{"formula": "Si0.5Ge0.5(100)-(2×1), with one H on each dimer atom", "case": "etch step (*Ge)(*GeH)(*Si)SiH + HF(g) → (*Ge)(*GeH)SiHF + *SiH (HF breaking the Si-Si back bond), at the Si that starts bonded to H at 1.49, Si at 2.36, Ge at 2.40 and Ge at 2.45 Å, whose 2.36 Å bond breaks, 1.22 nm² cell", "xc": "transition-state theory on HSE06-D3(BJ)//r²SCAN+rVV10 with a ωB97M-V cluster correction", "remark": "r2SCAN+rVV10 missed its lab check on barriers; one random arrangement of the alloy", "log10 of the rate of passage through the TS in s⁻¹ per free site from the gas-phase reactant at 1 Torr and 25 °C": -23.0, "log10 of the rate of passage through the TS in s⁻¹ per free site from the gas-phase reactant at 1 Torr and 250 °C": -11.8, "log10 of the rate of passage through the TS in s⁻¹ per free site from the gas-phase reactant at 1 Torr and 600 °C": -5.6, "log10 of the rate constant in s⁻¹ for reaction from the adsorbed state at 25 °C": -16.8, "log10 of the rate constant in s⁻¹ for reaction from the adsorbed state at 250 °C": -4.4}
{"formula": "Si(100)-(2×1) passivated with one F per dimer atom (two per dimer)", "case": "etch step (*Ge)2(*SiF)SiF + HF(g) → (*Ge)2SiF2 + *SiHF (HF breaking the Si-Si dimer bond; Ge in place of two of the site's Si neighbours), A = 1.18 nm² per surface cell", "xc": "transition-state theory on rev-vdW-DF2//r²SCAN+rVV10", "remark": "r2SCAN+rVV10 missed its lab check on barriers", "lg(r/s⁻¹) per free surface site at 25 °C, starting from the gas at a pressure of 1 Torr": -15.7, "lg(r/s⁻¹) per free surface site at 250 °C, starting from the gas at a pressure of 1 Torr": -7.6, "lg(r/s⁻¹) per free surface site at 600 °C, starting from the gas at a pressure of 1 Torr": -3.2, "log10 of the rate constant (s⁻¹) from the adsorbed state at 25 °C": -9.6, "log10 of the rate constant (s⁻¹) from the adsorbed state at 250 °C": -0.1}
{"formula": "α-cristobalite SiO2(101) with 4.9 F per nm²", "case": "etch step (*O)2SiF2 + CHF3(g) → (*O)SiF3 + *OCHF2 (CHF3 breaking the Si-O back bond; once the site has reacted with 1 HF), 1.63 nm² cell", "xc": "transition-state theory on RPBE//r²SCAN+rVV10", "remark": "r2SCAN+rVV10 missed its lab check on barriers", "log10 of the rate of passage through the TS in s⁻¹ per free site from the gas-phase reactant at 1 Torr and 25 °C": -52.2, "log10 of the rate of passage through the TS in s⁻¹ per free site from the gas-phase reactant at 1 Torr and 250 °C": -29.2, "log10 of the rate of passage through the TS in s⁻¹ per free site from the gas-phase reactant at 1 Torr and 600 °C": -16.7}
{"formula": "Cl/Ge(110)", "case": "reaction P(SiH3)3(g) + Cl* → P(SiH3)2* + SiH3Cl(g) (exchange with a surface group; the two bonds swap partners) at a surface Ge atom, lateral cell area of 1.36 nm²", "xc": "transition-state theory on r²SCAN+rVV10", "remark": "not checked against measurements; includes the strain of a crowded layer", "log rate (base 10, s⁻¹ per free site) with the gas at 1 Torr as the initial state, at 300 °C": -19.3, "log rate (base 10, s⁻¹ per free site) with the gas at 1 Torr as the initial state, at 400 °C": -16.6, "log rate (base 10, s⁻¹ per free site) with the gas at 1 Torr as the initial state, at 500 °C": -14.5, "log10 of the rate constant in s⁻¹ from the adsorbed state at 300 °C": -11.4, "log10 of the rate constant in s⁻¹ from the adsorbed state at 400 °C": -8.3, "log10 of the rate constant in s⁻¹ from the adsorbed state at 500 °C": -6.0}